Computed values

[r²SCAN+rVV10] P63/mmc Ti(0001) on P-31m BaSb2O6(10-11): shortest interfacial contact distance = 1.93 Å, interface dipole = 0.127 eV
[HSE06 with spin–orbit coupling] Al₀.₆₈₇₅Ga₀.₃₁₂₅N/AlN interface on Al₀.₄₇Ga₀.₅₃N(101̄0) (remark: this method failed a lab check: barrier for holes): valence band offset (Al₀.₆₈₇₅Ga₀.₃₁₂₅N relative to AlN) = 0.366 eV
[r²SCAN+rVV10 with HSE06 band edges] cubic CaF₂(111) deposited on cubic KBr(100): valence band offset (CaF₂ relative to KBr) = -2.75 eV, conduction band offset (CaF₂ relative to KBr) = 1.22 eV
[r²SCAN+rVV10] F-43m ZnTe(111)A on Immm CsO(010), fit 2: work per unit area to separate the interface into two free surfaces = 0.677 J m⁻², shortest interfacial contact distance = 2.03 Å, interface dipole = 2.26 eV
[HSE06 with spin–orbit coupling] In₀.₄₃₇₅Ga₀.₅₆₂₅Sb/In₀.₂₅Al₀.₇₅As₀.₄₃₇₅Sb₀.₅₆₂₅ interface on In₀.₂₅Al₀.₇₅Sb(001): conduction band offset (In₀.₂₅Al₀.₇₅As₀.₄₃₇₅Sb₀.₅₆₂₅ relative to In₀.₄₃₇₅Ga₀.₅₆₂₅Sb) = 0.420 eV, valence band offset (In₀.₄₃₇₅Ga₀.₅₆₂₅Sb relative to In₀.₂₅Al₀.₇₅As₀.₄₃₇₅Sb₀.₅₆₂₅) = 0.424 eV, calculated band gap E_g of In₀.₄₃₇₅Ga₀.₅₆₂₅Sb = 0.256 eV, calculated band gap E_g of In₀.₂₅Al₀.₇₅As₀.₄₃₇₅Sb₀.₅₆₂₅ = 1.10 eV
[r²SCAN+rVV10] Pbcn Mo2C(111) on Pbcn W2C(111): work per unit area to separate the interface into two free surfaces = 6.91 J m⁻², shortest interfacial contact distance = 2.09 Å, contact potential difference (CPD) = -0.304 eV
[r2SCAN] Nb₂TaHfP₃S (P3m1, No. 156): bulk elastic modulus = 183 GPa
[r2SCAN] Hf₂B₂C (R3̄m, No. 166): ΔE_f = -1.04 eV atom⁻¹
[r²SCAN+rVV10] Fm-3m KCl(100) on Pm-3m PbTiO3(100): work per unit area to separate the interface into two free surfaces = 0.389 J m⁻², shortest interfacial contact distance = 2.69 Å, interface dipole = -0.638 eV
[r²SCAN+rVV10] monolayer ZrSe₂ on a RuO₂(110) electrode: energy per unit area to separate the interface into unrelaxed slabs = 0.350 J m⁻², equilibrium interlayer distance d_eq = 2.33 Å, contact work function = 5.47 eV, change in vacuum level upon adsorption of the 2D material = 0.0583 eV
[r²SCAN+rVV10 with HSE06 band edges] 4H SiC(11-20) on Cmcm Ta3N5(110): valence band offset (SiC relative to Ta₃N₅) = 0.698 eV, conduction band offset (SiC relative to Ta₃N₅) = 1.60 eV
[r²SCAN+rVV10] NaCl-type NdSb(100)/B1 CdO(100) stack: shortest interfacial contact distance = 2.35 Å, interface dipole = 0.102 eV
[r²SCAN+rVV10] rhombohedral Bi₂Se₃(0001)/rhombohedral Ag₃AsSe₃(112̄0) stack: work per unit area to separate the interface into two free surfaces = 0.299 J m⁻², shortest interfacial contact distance = 2.67 Å, interface dipole = -0.469 eV
[r²SCAN+rVV10] P-3m1 SnSe2(0001) on C2/c ZrMo2O8(20-1): work per unit area to separate the interface into two free surfaces = 0.221 J m⁻², shortest interfacial contact distance = 2.85 Å, interface dipole = -0.339 eV
[r²SCAN+rVV10] cubic SrTl(111)/hexagonal Pr(0001) stack: work per unit area to separate the interface into two free surfaces = 1.69 J m⁻², shortest interfacial contact distance = 3.13 Å, contact potential difference (CPD) = 0.194 eV
[r²SCAN+rVV10 with HSE06 band edges] zinc-blende AgI(110) deposited on tetragonal CdZnTe₂(100) [zincblende (110)]: valence band offset (AgI relative to CdZnTe₂) = -0.517 eV, conduction band offset (AgI relative to CdZnTe₂) = 0.230 eV
[HSE06] Cd3GeO5 (P4/nmm): calculated smallest direct gap = 1.95 eV, calculated band gap including spin-orbit coupling = 1.94 eV
[r²SCAN+rVV10 with HSE06 band edges] face-centered cubic Pt(111) on top of cubic PbF₂(111), coincidence cell 2 (remark: this method failed a lab check: a barrier's change between two metals on one substrate): n-type Schottky barrier height = 3.24 eV, p-type Schottky barrier height = 2.19 eV
[r²SCAN+rVV10 with HSE06 band edges] Pnma SnSe(100) on R-3m TlErS2(0001) (remark: 4f levels left out): valence band offset (SnSe relative to TlErS₂) = -0.535 eV, conduction band offset (SnSe relative to TlErS₂) = -1.36 eV
[r²SCAN+rVV10] fcc Cu(111)/trigonal Sc₂C(0001) stack: shortest interfacial contact distance = 2.58 Å, contact potential difference (CPD) = 0.732 eV
[r²SCAN+rVV10] cubic RbCl(100)/monoclinic GdNbO₄(010) stack, coincidence cell 2: work per unit area to separate the interface into two free surfaces = 0.330 J m⁻², shortest interfacial contact distance = 2.79 Å, interface dipole = -1.25 eV
[r²SCAN+rVV10] tetragonal SnO₂(100)/K2NiF4-type Ba₂ZrS₄(001) stack: work per unit area to separate the interface into two free surfaces = 1.09 J m⁻², shortest interfacial contact distance = 2.43 Å, interface dipole = 2.79 eV
[r²SCAN+rVV10] Im-3m Fe(100) on Fm-3m NaF(100) (remark: this method failed a lab check: work of separation): work per unit area to separate the interface into two free surfaces = 0.364 J m⁻²
[r²SCAN+rVV10] Fm-3m CaF2(110) on P-3m1 Rb2PtC2(10-10): work per unit area to separate the interface into two free surfaces = 0.643 J m⁻², shortest interfacial contact distance = 2.62 Å, interface dipole = 1.53 eV